Calculated properties

compound & symmetry & theory & maximum local magnetic moment [μ_B] & μ_0M_s [T] & absolute spin polarisation at the Fermi level [%] & energy by which FM order is favored over the best competing order [meV per magnetic atom] \\
\hline
tetragonal NiBiO$_4$ & I4$_1$md & r2SCAN & 0.96 & 0.17 & 79 & 25 \\